| crystal | system | functional | remark | result |
|---|---|---|---|---|
| gaseous SnI2 | name: tin diiodide | G0W0@ωB97X-D3(BJ)//ωB97X-D3(BJ) | - | binding energy of occupied level 1 (counted from the highest, with levels of like energy grouped) 9.1 eV |
| gaseous FeBr2 | name: iron dibromide | G0W0@ωB97X-D3(BJ)//ωB97X-D3(BJ) | not checked against measurements | binding energy of occupied level 1 (counted from the highest, with levels of like energy grouped) 10.5 eV; binding energy of occupied level 2 (counted from the highest, with levels of like energy grouped) 10.7 eV; binding energy of occupied level 3 (counted from the highest, with levels of like energy grouped) 11.0 eV; binding energy of occupied level 4 (counted from the highest, with levels of like energy grouped) 11.2 eV; binding energy of occupied level 5 (counted from the highest, with levels of like energy grouped) 11.3 eV; binding energy of occupied level 6 (counted from the highest, with levels of like energy grouped) 11.8 eV |